Compound  Space group  Theory  Result
orthorhombic Zn3FeTeSe3  Pmm2  HSE06  calculated band gap 1.91 eV
cubic Na2MgRhH6  Fm-3m  r2SCAN  magnetic moment 0.00 μB/atom
Zr2BiSb3  P21/m  r2SCAN  volume 24.9 Å³/atom
PbFCl-type yttrium oxychloride  -  r2SCAN  density 4.59 g/cm³; energy above competing phases 16 meV/atom
cubic Ac2CdTe4  Fd-3m  PBE  formation energy -1.18 eV/atom
RbLi2YF6  P2/c  r2SCAN  density 4.19 g/cm³; energy above competing phases 79 meV/atom; cohesive energy 4.92 eV/atom
cubic Ba2YPaO6  Fm-3m  TASK  calculated excess of the least direct gap over the band gap in TASK 0.00 eV
trigonal LiMo3Se3 (lithium molybdenum selenide)  P-3  HSE06  calculated band gap 0.25 eV
hexagonal YPdIn  P-62m  r2SCAN  calculated band gap 0.00 eV
hexagonal La3MnBi5  P63/mcm  PBE  magnetic moment 0.41 μB/atom
Rb2AgLuCl6  Fm-3m  HSE06  magnetic moment 0.00 μB/atom
trigonal Tl4V2O7 (thallium pyrovanadate)  P-3m1  HSE06  calculated least direct gap 3.29 eV